Computed values

transition-state theory on HSE06-D3(BJ)//r²SCAN+rVV10 run on 2×1 reconstruction of the clean Ge(001) surface, reaction Ge2H6(g) → GeH3* + GeH3* (dissociative adsorption; the two halves go to facing atoms of two dimer rows) at whichever two nearby dimer atoms give the lowest path (bare Ge and bare Ge), in-plane supercell area 2.56 nm² (remark: r2SCAN+rVV10 missed its lab check on barriers) finished: log10 of the reaction rate per free site in s⁻¹ from the gas at 1 Torr and 300 °C = 2.8, log10 of the reaction rate per free site in s⁻¹ from the gas at 1 Torr and 400 °C = 2.6, log10 of the reaction rate per free site in s⁻¹ from the gas at 1 Torr and 500 °C = 2.5, log10 of the rate constant in s⁻¹ from the adsorbed state at 300 °C = 7.2, log10 of the rate constant in s⁻¹ from the adsorbed state at 400 °C = 8.0, log10 of the rate constant in s⁻¹ from the adsorbed state at 500 °C = 8.5
HSE06 on r²SCAN geometries run on amorphous In-Ga-Zn oxide (In:Ga:Zn = 1:1:4), In atom (neighbours O at 2.05, 2.06, 2.18, 2.19 and 2.30 Å; nearest metal Zn at 3.07 Å; 3.55 Å from the defect) at interstitial H (charge 0; as H on metal; nearest metals Zn at 1.7 Å, Zn at 2.0 Å, Zn at 3.0 Å, Zn at 3.2 Å and In at 3.3 Å) (remark: a learned potential made the glass; the structure isn't a minimum in HSE06; this form is never the stable one in HSE06) finished: s-projected atomic spin population (PAW sphere) = -0.001 electrons, atomic p spin population (PAW sphere) = 0.000 electrons, d component of the site-projected spin magnetisation (PAW sphere) = 0.000 electrons
ωB97M(2)//PBE0-D3(BJ) run on gas-phase reaction AlMeCl2(SMe2) → AlMeCl2 + Me2S (remark: this method missed its lab check) finished: enthalpy of bond dissociation at 298 K = 101.7 kJ mol⁻¹
TASK run on vacant O site near the boundary between non-crystalline HfO2 and non-crystalline InGa3Zn2O8, 4.0 Å from interface 2 in a-InGa3Zn2O8, coordinated by 1 Ga and 3 In (remark: one site in one model; a metastable level in HSE06; the glass itself may hold the carrier; the defect moves or rebonds away from this site; includes a wider rearrangement of the stack; not converged with the cell's size; a lower structure may be missing; the same calculation in HSE06 missed its lab check) finished: E_t − E_v (+2/+1), a-InGa3Zn2O8 = 2.10 eV
DFT-r2SCAN run on amorphous phase of InGaZnO4 (270 K/ps quench), Ga atom (bonded to 4 O; to 5 O without the defect; 2.31 Å from the defect) at an O vacancy holding one H (charge -1; as H on metal; the missing O was bonded to 1 In, 1 Ga and 1 Zn; nearest metals Zn at 1.6 Å, In at 2.0 Å, Ga at 2.5 Å, Zn at 3.1 Å and Zn at 3.5 Å) (remark: not checked against measurements; a learned potential made the glass; it may ionize in a larger cell; metals trap two of the electrons, and in HSE06 such forms are almost never as stable as charge +1; includes a lasting rearrangement of the glass; without the cell's charged background, about 0.2 eV higher per unit of positive charge; with the core hole its sign may differ) finished: ΔE_B(Ga 1s, initial state) with respect to the pristine-film Ga average = -0.17 eV, ΔE_B(Ga 1s, initial state) with respect to the same site in the defect-free cell = 0.03 eV
B2GP-PLYP-D3(BJ)//ωB97X-D3(BJ) run on the gas-phase dissociative ionization e⁻ + MoCpF → MoF + Cp⁺ + 2 e⁻ (remark: not checked against measurements) finished: E_th (thermochemical, 0 K) = 12.46 eV
r²SCAN+rVV10 run on near-interface As dangling bond back-bonded to one Al, one Ga and one In in Al2O3/As-terminated In0.5Ga0.5As(001), 1.1 Å into the In0.5Ga0.5As from interface 1, the upper As-terminated (001) face of In0.5Ga0.5As against Al2O3, total charge 0, reaction: As• + H2 → As-H + H (remark: one path at one site in one model; the released atom ends up bonded, not free; not checked against measurements) finished: forward barrier height = 0.68 eV, activation energy of the reverse reaction = 0.99 eV, E_FS − E_IS = -0.31 eV
r²SCAN on r²SCAN+rVV10 geometries run on clean monoclinic HfO2(-111) surface, reacted SiMe3(NHSiMe3) (split into C3H9Si (on O) and C3H10NSi (on Hf)), θ = 0.76 nm⁻² (remark: other products may be lower) finished: ΔE_vac relative to the adsorbate-free surface = -0.57 eV
DFT-HSE06 run on GaN, Fe interstitial, charge +2, spin 2, about Cs symmetry, nucleus: N with 1 Fe at 1.93 Å and 4 Ga at 1.99 to 2.20 Å, 1.93 Å from the atom with the most spin finished: PAW-sphere p spin population of the atom = 0.111 electrons
a mean-field microkinetic model on rev-vdW-DF2 (worse than guessing on published processes) run on AB-type thermal ALD process for NiSi2 (A = Ni(Me-amd)2, B = SiH3Cl) on NiSi2(111) with Si termination, doses: 10 Pa for 2 s then 100 Pa for 10 s, with 5 s purges, Me-amd: N,N'-dimethylacetamidinate (remark: this model missed its lab check; growth from the precursor alone may be false; the precursor already loosens a ligand as it lands; the model has no sink for the precursor's carbon, so any that stays limits growth; saturation is unsure, as dense layers rebuild the surface; self-limited growth, off the film's composition, with solid C favoured) finished: net Ni atom uptake per ALD cycle at 300 °C = 6.0 atoms/nm², net Si atom uptake per ALD cycle at 300 °C = 3.5 atoms/nm²
r²SCAN+rVV10 run on non-crystalline CaMgSi2O6, reaction Mg-O + H2O → Mg-OH + H-O of one molecule with one Mg-O bond, at one 1.91 Å bond picked as typical, with the attacked Mg bonded to 4 O, and the leaving O to 1 Si, 1 Mg and 1 Ca at angles of 98° and 142° to the bond, in the product (remark: a learned potential made the glass; other bonds change too; the attacked bond doesn't fully break) finished: attacked-Mg Bader charge = 1.68 e, q_Bader(leaving O) = -1.53 e, Bader charge on the O atom of the molecule = -1.43 e, partial charge (Bader) on the transferred H = 0.68 e
transition-state theory on r²SCAN+rVV10 run on one xenon atom on defect-free free-standing hexagonal bilayer SiO2 (remark: not checked against measurements; rough, by a factor of ten or more; no tunnelling) finished: log10 of the permeation rate per pore in s⁻¹ from the gas at 1 bar and 25 °C = -47.8, log₁₀ of the preexponential factor A in s⁻¹ for crossing the membrane, per opening, from gas at 25 °C and 1 bar = 5.1, log10 of the permeation rate per pore in s⁻¹ from the gas at 1 bar and 400 °C = -18.1, log₁₀ of the preexponential factor A in s⁻¹ for crossing the membrane, per opening, from gas at 400 °C and 1 bar = 5.3